DFT results

When In7AlAs8 [Pmm2] is calculated with HSE06, the computed max. energy gap near EF is 0.621 eV and the computed gap between the highest occupied and lowest unoccupied levels is 0.621 eV.
We ran r2SCAN on a (10-10) film of Ba2YS3 (about 14 Å thick (on the ordered crystal's own axes)) and found that its computed electronic band gap is 0.00 eV.
When a (100)-oriented U2Ir2Sn surface [P4/mbm, #127] (7.6 Å thick film) is calculated with BEEF-vdW, the DOS near EF (about ±0.2 eV) is 1.976 states/eV per atom, the spin polarization near EF is 64.75 % and the largest atomic spin magnetic moment is 2.263 μ_B.
We ran PBEsol on a (100) film of BaAg2Ge2 (about 9 Å thick, with Cd for the outermost Ag) and found that its average nearest-neighbor distance is 2.741 angstrom, its thickness between the outermost atoms is 7.199 angstrom and its dNN between a substituted site and the rest of the film is 2.608 angstrom.
When the (10-10) surface of IrF3 [R-3c] (5.7 Å film) is calculated with HSE06 (remark: doubtful: it includes the strain energy of another functional's geometry), the E_surf is 1.54 J/m^2.
We ran PET-MAD-S 1.6 (machine-learned potential) on Zn-site Cu (Cu_{Zn}) (5-fold site) in Sr2ScPt4Zn3 [C222, #21] (1-in-9 replacement) and found that its ΔE_sub is 0.71 eV.
When Zr4NiCu [P4/mcc] is calculated with HSEsol, the DOS near EF (about ±0.4 eV) is 0.862 states/eV per atom.
When a (11-20)-oriented Ca2MgO3 surface [P-3m1, #164] (6.5 Å thick film) is calculated with PBEsol, the computed electronic band gap is 2.44 eV.
When Ba4CuAgO8 [Cmmm] is calculated with PBEsol, the DOS near EF (about ±0.4 eV) is 0.641 states/eV per atom and the mixing energy relative to Ba2CuO4 and Ba2AgO4 in the I4/mmm structure is 0.227 meV/atom.
When the (001) surface of TaCu [P4/nmm] (15.1 Å film) is calculated with r2SCAN, the WF is 5.14 eV.
We ran r2SCAN on Ca-site Sc (Sc_{Ca}) (next to 12 Al, 3 Ba and 1 Ca) in ordered Ba0.25Ca0.75Al2 [P3m1, #156] (1-in-9 replacement) (remark: doubtful: it includes the strain energy of another functional's geometry) and found that its ΔE_sub is 0.17 eV.
When Ca2PdPtO6 [P312, #149] is calculated with EV93 (remark: doubtful), the orientationally averaged effective hole mass (harmonic average) is 2.883 m_0.
We ran HSE06 on Ba3Sr2CaO6 [C2, #5] and found that its density is 5.378 g/cc, its average nearest-neighbor distance is 2.535 angstrom, its lattice parameter a is 6.516 angstrom, its lattice parameter b is 11.24 angstrom, its length of lattice vector c is 6.452 angstrom and its conventional unit cell angle β is 109.1 deg.
When Sr substituting for Eu in EuPt4In [F-43m] (1 in 4) is calculated with r2SCAN-L (remark: doubtful: it includes the strain energy of another functional's geometry), the ΔE_sub is 0.51 eV.
We ran HSE06 on a (100)-oriented Pt2NiCu3 surface [C2/m, #12] (15.6 Å thick film) and found that its computed electronic band gap is 0.00 eV.
When Pt4Ag [R-3m] is calculated with vdW-DF-C09 (remark: doubtful: it includes the strain energy of another functional's geometry), the formation energy is 0.01 eV/atom.